1. Mn substituting for Co at the B20 CoSi(001)/O-terminated α-quartz SiO₂(0001) coincidence interface, substituting for Co 1.3 Å from the interface plane, one solute atom per 1.54 nm², matched at 8:7 surface cells, rotated by 0°, SiO₂ strained by 2.9% and 1.8%: r2SCAN meta-GGA (remark: not checked against measurements; an idealized interface, with no sites tried inside the SiO2; the partner has distorted; r2SCAN probably overstates its magnetism; the host has moments that may be an artifact; the interface was relaxed in a higher electronic state) segregation energy from a substitutional site in bulk CoSi (negative if bound) -1.11 eV